Calculations on the reaction O-H* + (O)2SiH(NMe2)* → (O)3SiH* + HNMe2 (later ligand exchange; following O-H* + SiH(NMe2)3 → O-SiH(NMe2)2* + HNMe2 and then O-H* + O-SiH(NMe2)2* → (O)2SiH(NMe2)* + HNMe2; the grafted Si is bonded to two O of the surface) on amorphous SiO2 with 4.1 OH per nm² (1.45 nm² cell) with ωB97M-V//r2SCAN+rVV10 with a CCSD(T) cluster correction (remark: r2SCAN+rVV10 missed its lab check on barriers; may be largely strain; one patch of a glass that a learned potential made) yield an activation barrier of 0.68 eV, a reverse barrier (from the adsorbed products) of 0.49 eV and an overall barrier (largest rise from any state to a later one, desorption included) of 1.74 eV.
Calculations on the etch step (*Si)SiF3 + HF(g) + NH3(g) → *SiH + NH3(g) + SiF4(g) (HF breaking the last Si-Si back bond, with NH3 as the proton's relay; once the site has reacted with 2 HF) on H-Si(110) surface with each top Si atom singly terminated (1.25 nm² cell) with rev-vdW-DF2//r2SCAN+rVV10 (remark: r2SCAN+rVV10 missed its lab check on barriers) yield an activation barrier (from an intermediate) of 0.43 eV, a transition-state energy (relative to the separated reactants) of -0.41 eV and an overall barrier (largest rise from any state to a later one, desorption included) of 0.51 eV.
With HSE06-D3(BJ)//r2SCAN+rVV10, we obtain for the reaction PHC(CH3)3* → PH2* + CH2C(CH3)2(g) (β-hydride elimination; the group's β H atom goes to the P atom that bore the alkyl) at the two atoms of one dimer (Ge-PHC(CH3)3 and Ge-H) on otherwise H-passivated Si(001)-2×1 surface with Ge as the topmost atomic layer (2.36 nm² cell) (remark: not checked against measurements; a lower path may exist) an activation barrier of 2.80 eV and a reverse barrier (from the adsorbed products) of 1.81 eV.
Calculations on the reaction C4H7O2* + H2 → nPrCOOH + H* at a full inhibitor layer of butanoic acid (bound by nPrCOOH + NH2* → C4H7O2* + NH3; 4.3 per nm²) on amorphous Si$_3$N$_4$ with 4.3×10¹⁴ cm⁻² NH$_2$ and 4.3×10¹⁴ cm⁻² NH (1.16 nm² cell) with rev-vdW-DF2//r2SCAN+rVV10 (remark: r2SCAN+rVV10 missed its lab check on layers' densities and losses; its edge-sharing tetrahedra may be unusually reactive; one patch of a glass that a learned potential made; the slab has a lower form) yield an activation barrier (from the adsorbed state) of 1.83 eV, a transition-state energy (relative to the separated reactants) of 1.72 eV, a reaction energy (from the separated reactants to the adsorbed products) of 0.33 eV, a reaction energy (from the separated reactants to the separated products) of 1.07 eV and a desorption energy of the gaseous product of 0.74 eV.